Computed values

Ta3Te4Se2 (C2/m) | r²SCAN+rVV10 | computed band gap: 0.00 eV
Hf3C2 (Fddd) | r2SCAN | formation energy: -0.93 eV/atom
IrZrHf (Fmmm) | r2SCAN | shear modulus: 40 GPa | Young's modulus: 110 GPa
GeNbTe6 (C2/m), (10-1) facet | r²SCAN+D4 | surface energy: 0.26 J/m2
pyrochlore Sc2Si2O7 (Fd-3m), Co on Si's site | r²SCAN, against HSE06's band edges | defect's donor level, below the conduction-band bottom: 4.69 eV | defect's acceptor level, above the valence-band top: 1.96 eV | defect's deepest level, from the nearer band edge: 1.96 eV | peak of the defect's emission: 2.96 eV | defect's classical barrier to capture: 2.91 eV
AlPO4 (Pnma) | r²SCAN+U | magnetic moment: 0.00 μB/atom
Sr3GeO5 (I4cm), (301) facet | r2SCAN (remark: may be polar) | surface energy: 1.06 J/m2
Cd8Pt4Ca3 (Fm-3m), (110) facet | r2SCAN | surface energy: 0.92 J/m2
In4Te3 (Pnnm) | r²SCAN+rVV10 | shear modulus: 18 GPa | Young's modulus: 44 GPa
Sn3InY2 (Cmmm) | r2SCAN | formation energy: -0.62 eV/atom
CdSb4Se7 (C2/m) | the study of doping limits (r²SCAN+rVV10, against HSE06's band edges) | n-type doping limit below the conduction-band bottom: 0.31 eV
AlBa3As3 (Cmce) | r2SCAN | magnetic moment: 0.00 μB/atom